First-principles data

HSE gives Au$_2$AgBi$_3$In$_2$ in C222 a formation energy from the elements of 0.07 eV/atom.

r2SCAN+SOC gives CuAu$_2$AsTe$_4$ in I$\bar{4}$2m a formation energy from the elements of 0.01 eV/atom.

PET-OMat-S (machine-learned potential) gives Sc$_3$NiCu$_2$ in Cmmm a formation energy from the elements of -0.35 eV/atom.

r2SCAN+D3(BJ)-ATM predicts that CsRb$_5$OTe$_2$ in Cm has a formation energy from the elements of -1.23 eV/atom.

HSE predicts that Ir3Al5 in P2/m has a formation energy from the elements of -0.70 eV/atom.

WC gives YMoN$_3$ in Ama2 (remark: doubtful: it includes the strain energy of another functional's geometry) a formation energy from the elements of -1.22 eV/atom.

r²SCAN predicts that Hg$_4$Mg$_3$Se$_2$Te$_5$ in R3m has a formation energy from the elements of -0.61 eV/atom.

DFT-LDA predicts that Pd$_2$AgSn in Fm$\bar{3}$m (remark: doubtful: it includes the strain energy of another functional's geometry) has a formation energy from the elements of -0.38 eV/atom.

GGA-PBEsol predicts that MgLaCu$_2$ in P6$_3$/mmc has a formation energy from the elements of -0.13 eV/atom.

GGA-PBEsol predicts that Ga$_5$P$_4$Sb in R3m has a formation energy from the elements of -0.30 eV/atom.

r²SCAN gives FePd$_3$Al$_4$ in P4/mmm a formation energy from the elements of -0.71 eV/atom.

SevenNet-0 (machine-learned potential) predicts that Ag$_3$TeO$_4$F in P$\bar{4}$3m has a formation energy from the elements of -0.61 eV/atom.